Simulation summary

Formula & Symmetry & Theory & ρ_calc [g/cc] & Atomization energy per atom [eV atom⁻¹] \\
\hline
tritin tetraoxide & C2/c & r2SCAN meta-GGA & 5.63 & 4.60 \\